Simulation summary

| crystal | theory | remark | length of the longest Ti-I bond within the adsorbed species [Å] |
|---|---|---|---|
| Ti(CH3C(CH2)CH3)I3 surface species on the Al-terminated (110) facet of Al3Ti | rev-vdW-DF2 | some starts fell apart, so it may be short-lived | 2.96 |